Simulation summary

A neutral nitrogen monovacancy (next to 3 Ga and 1 In) in AlGa₆InN₈ (space group F-43m, cubic) (periodic cell with 32 atoms) was studied in PBEsol (remark: doubtful: the moment doesn't fit the electron count, so bands are partly filled on this k-mesh), where its total magnetization of the cell equals 0.558 Bohr magnetons and its highest spin magnetic moment among all atomic sites equals 0.065 Bohr magnetons.
Within HSE06, the neutral zirconium self-interstitial in Co₂Hf₂In₅Zr₂ (space group P2/m, monoclinic) (periodic cell with 33 atoms) is found to have a DOS near EF (about ±0.4 eV) of 0.387 states/eV per atom.
Within r²SCAN, Al₂AsIn₃N₂P₂ (space group Pm, monoclinic) is found to have a mixing energy relative to In₃Al₂N₄As and In₃Al₂P₄As in the R3m structure of 103.5 meV per atom.
A neutral Au-on-Al antisite in Zr3Pt2AuAl3 (space group P31m) (54-atom cell) was studied in r²SCAN, where its DOS near EF (about ±0.4 eV) equals 0.515 states/eV per atom.
Within rMS-RPBEl, the (110) surface of Ir4RhAl5 (space group P4/mmm) (4.2 Å film) is found to have a workfunction of 4.90 eV.
CuGaZr₄ (space group P4/mcc, tetragonal) was studied in PET-OMat-S (machine-learned potential), where its C11 equals 127.6 GPa, its C12 equals 75.65 GPa, its C13 equals 84.13 GPa, its C33 equals 125.7 GPa, its C44 equals 33.84 GPa and its largest normal-mode wavenumber at the simulation cell's Brillouin-zone center equals 238.7 1/cm.
NbNi₂ (space group I4/mmm, tetragonal) was studied in HSE06, where its DOS near EF (about ±0.2 eV) equals 0.349 states/eV per atom and its mean carrier speed at the Fermi energy equals 5.408 10⁵ m/s.
The (010) surface of TaW3 (space group Immm) (4.5 Å film) was studied in LDA (remark: doubtful: it includes the strain energy of another functional's geometry), where its surface energy σ equals 3.58 J/m2.
A neutral germanium monovacancy (site 2 of 2) in Ge₅La₈Te (space group I-4, tetragonal) (28-atom cell, μi = μi(pure element)) was studied in WC (remark: doubtful: it includes the strain energy of another functional's geometry), where its formation enthalpy equals 2.99 eV.
Within OFR2, Ge₂La₃PdPt (space group C2/c, monoclinic) (remark: doubtful: it includes the strain energy of another functional's geometry) is found to have a ΔHf of -0.97 eV/atom.
Within BLYP, a (11-20) slab of CoNi₂Si₄V₂ (space group P3m1, trigonal) (7.5 Å thick) (remark: doubtful: it includes the strain energy of another functional's geometry) is found to have a surface energy σ of 1.23 J/m2.
Within LAK, CsCl-type AlRu is found to have a DOS near EF (about ±0.4 eV) of 0.725 states/eV per atom.